Computed values

formula & space group & case & method & remark & result \\
\hline
PdAu$_{4}$Ag$_{3}$ & I4/mmm, tetragonal & - & optB88-vdW & - & density of states within about 0.2 eV of the Fermi energy 0.318 states/eV per atom \\
V$_{3}$Cr$_{3}$Ge$_{2}$ & R32, rhombohedral & biaxially strained by +0.8% in the (0001) plane & DFT-PBEsol & - & density of states within about 0.2 eV of the Fermi energy 0.493 states/eV per atom; energy relative to the unstrained structure 2.039 meV per atom; half-trace of the in-plane stress tensor (compression negative) 3.297 GPa \\
iron cobalt copper boride Fe₂CoCuB₄ & Imm2, No. 44 & - & AM05 & - & density of states within about 0.2 eV of the Fermi energy 0.529 states/eV per atom; near-E$_{F}$ spin polarization -41.11 %; highest spin moment of any atom 0.832 μ_B \\
copper germanium telluride & Imm2, orthorhombic & uniaxially strained by -0.5% along [001] & MS1 & - & density of states within about 0.2 eV of the Fermi energy 0.164 states/eV per atom \\
Sc$_{3}$AsSeS & Imm2, orthorhombic & - & MS-B86bl & - & density of states within about 0.2 eV of the Fermi energy 0.451 states/eV per atom \\
A15 tungsten & - & uniaxially strained by +2% along [111] & OFR2 & doubtful: the average over energy may be far from the value at the Fermi level itself, and can even change the other way & density of states within about 0.2 eV of the Fermi energy 0.357 states/eV per atom \\
WGa8 & I4/mmm & - & hybrid DFT (HSE06) & - & density of states within about 0.2 eV of the Fermi energy 0.408 states/eV per atom \\
LuYMg$_{6}$ & P4/mmm, tetragonal & - & LAK & doubtful & density of states within about 0.2 eV of the Fermi energy 0.740 states/eV per atom \\
BaHgSi & P63/mmc & - & DFT-PBEsol & - & density of states within about 0.2 eV of the Fermi energy 0.307 states/eV per atom; arithmetic mean of the Voigt and Reuss shear moduli 29.62 GPa; VRH Young's modulus 73.91 GPa; C11 103.4 GPa; C12 31.27 GPa; C13 30.13 GPa \\
MgFeSn2O6 & R3 & - & r2SCAN+rVV10 & - & density of states within about 0.2 eV of the Fermi energy 0.494 states/eV per atom; near-E$_{F}$ spin polarization -96.87 %; highest spin moment of any atom 3.588 μ_B \\
hafnium aluminum niobium nitride HfAlNbN₃ & P3m1, No. 156 & - & DFT-PBEsol & - & density of states within about 0.2 eV of the Fermi energy 0.180 states/eV per atom \\
TiWInC & P6$_{3}$mc, hexagonal & - & DFT (LDA) & - & density of states within about 0.2 eV of the Fermi energy 0.390 states/eV per atom \\
MnWP$_{2}$ & P6$_{3}$/mmc, hexagonal & - & PBEsol+SOC & - & density of states within about 0.2 eV of the Fermi energy 0.497 states/eV per atom; highest spin moment of any atom 1.609 μ_B; largest magnitude of the atomic orbital moment μ$_{L}$ 0.014 μ_B \\
titanium monosulfide & P$\bar{6}$m2, hexagonal & biaxially strained by +2.4% in the (11$\bar{2}$0) plane & DFT (LDA) & - & density of states within about 0.2 eV of the Fermi energy 0.198 states/eV per atom; ⟨v$_{F}$⟩ 2.047 10⁵ m/s \\
TaWAs2 & Imm2 & - & DFT (r2SCAN) & - & density of states within about 0.2 eV of the Fermi energy 0.415 states/eV per atom; arithmetic mean of the Voigt and Reuss shear moduli 120.2 GPa; VRH Young's modulus 300.0 GPa; Poisson's ratio ν$_{H}$ in the Hill approximation 0.248; speed of sound (longitudinal, polycrystalline) 5.301 km s⁻¹; polycrystalline transverse sound velocity 3.068 km s⁻¹ \\
Nb$_{8}$Re & I4/mmm, tetragonal & - & HISS & - & density of states within about 0.2 eV of the Fermi energy 0.946 states/eV per atom \\
CoPd$_{4}$Ni$_{2}$Cu & P4mm, tetragonal & - & DFT-PBEsol & - & density of states within about 0.2 eV of the Fermi energy 1.213 states/eV per atom; near-E$_{F}$ spin polarization -67.75 %; highest spin moment of any atom 1.984 μ_B \\
TiRuFeAl & F$\bar{4}$3m, cubic & - & DFT (r2SCAN) & - & density of states within about 0.2 eV of the Fermi energy 0.778 states/eV per atom; ⟨v$_{F}$⟩ 2.332 10⁵ m/s; near-E$_{F}$ spin polarization -83.24 %; C11 204.3 GPa; C12 161.6 GPa; C44 -11.82 GPa \\
La$_{2}$Co$_{2}$Ge & R$\bar{3}$m, rhombohedral & - & r2SCAN+rVV10 & - & density of states within about 0.2 eV of the Fermi energy 1.085 states/eV per atom \\
Ru3PtNiAl5 & P4mm & +3% shear strain between [001] and [100] & DFT-PBEsol & - & density of states within about 0.2 eV of the Fermi energy 0.433 states/eV per atom; energy relative to the unstrained structure 4.129 meV per atom; shear stress 3.380 GPa \\
CoNi2Pd & P4/mmm & on the lattice of CoPt2Pd & WC & - & density of states within about 0.2 eV of the Fermi energy 1.327 states/eV per atom; ⟨v$_{F}$⟩ 2.742 10⁵ m/s; near-E$_{F}$ spin polarization -69.11 %; highest spin moment of any atom 1.917 μ_B \\
barium vanadium sulfide & Pm$\bar{3}$m, cubic & external pressure of 2 GPa & DFT (LDA) & - & density of states within about 0.2 eV of the Fermi energy 0.546 states/eV per atom; near-E$_{F}$ spin polarization 14.62 % \\
RuGaCl$_{6}$ & R$\bar{3}$, rhombohedral & - & WC & - & density of states within about 0.2 eV of the Fermi energy 0.606 states/eV per atom; near-E$_{F}$ spin polarization -53.89 %; highest spin moment of any atom 0.585 μ_B \\
Ni$_{2}$Cu$_{3}$Pt$_{3}$Al$_{2}$ & Pm, monoclinic & same cell size and shape as Ni$_{2}$Cu$_{3}$Ag$_{3}$Al$_{2}$ & DFT (r2SCAN) & - & density of states within about 0.2 eV of the Fermi energy 0.513 states/eV per atom; near-E$_{F}$ spin polarization -23.99 %; highest spin moment of any atom 0.910 μ_B \\